First-principles data

Within rigid-ion Morse (force field), orthorhombic Si2GeO6 (C222, orthorhombic) (remark: doubtful: the cell and its end members may not have kept one structure) is found to have a ΔH_mix relative to SiO2 (P6422) and GeO2 (P6422) of 7.223 meV/atom.